With r2SCAN with HSE06 band edges, we obtain for Ca on Sr's site in SrCa5O6 (space group C2/m) (in the growth that favours it most) (remark: Its formation energy is below zero at every Fermi level, so either the crystal takes up this defect in bulk, or a competing phase that would limit it isn't listed) an E_form (EF at midgap) of -0.17 eV.

Calculations on In on the Ga site in CuAu-ordered In₀.₅Ga₀.₅P (space group P-4m2) (at the allowed chemical potentials that minimize its formation energy) with r2SCAN with HSE06 band edges yield an E_form (EF at midgap) of -0.06 eV.

Calculations on substitutional N on the O site in Ba₃As₂P₄O₁₆ (space group C2/c) (8f position, fractional coordinates 0.16, 0.43, 0.34, synthesis conditions most favouring the defect) with r2SCAN with HSE06 band edges yield an E_form (EF at midgap) of 2.07 eV.

With r2SCAN with HSE06 band edges, we obtain for N on O's site in Mg2Mo3O8 (space group P63mc) (site 2a at 0 0 0.05, in the growth that favours it most) an E_form (EF at midgap) of 1.29 eV.

With r2SCAN with HSE06 band edges, we obtain for N on the Si site in beta-silicon nitride (at the allowed chemical potentials that minimize its formation energy) an E_form (EF at midgap) of 9.44 eV.

Calculations on a S vacancy in CdZn₄Te₄S (space group Imm2) (at the allowed chemical potentials that minimize its formation energy) with r2SCAN+rVV10 with HSE06 band edges yield an E_form (EF at midgap) of 1.26 eV.

With r2SCAN with HSE06 band edges, we obtain for substitutional Mg on the Al site in rhombohedral BiAlO₃ (space group R3c) (at the allowed chemical potentials that minimize its formation energy) an E_form (EF at midgap) of -0.14 eV.

Calculations on substitutional N on the Si site in osmium sesquisilicide (space group Pbcn) (Wyckoff position 8d at (0.13, 0.4, 0.4), chemical potential limit that minimizes the defect formation energy) with r2SCAN with HSE06 band edges (remark: further charges may be stable) yield an E_form (EF at midgap) of 4.74 eV.

With r2SCAN with HSE06 band edges, we obtain for a Ca vacancy in titanite-type CaAlSiO₄F (at the allowed chemical potentials that minimize its formation energy) an E_form (EF at midgap) of 0.30 eV.

Calculations on substitutional O on the S site in rock-salt lead sulfide (at the allowed chemical potentials that minimize its formation energy) with r2SCAN+rVV10 with HSE06 band edges yield an E_form (EF at midgap) of 0.73 eV.

With r2SCAN+rVV10 with HSE06 band edges, we obtain for a H interstitial in beta-thallium tellurite (at the allowed chemical potentials that minimize its formation energy) an E_form (EF at midgap) of 0.57 eV.

With r2SCAN with HSE06 band edges, we obtain for substitutional Mg on the Dy site in BaDy₂PdO₅ (space group P4/mbm) (at the allowed chemical potentials that minimize its formation energy) (remark: further charges may be stable) an E_form (EF at midgap) of 0.61 eV.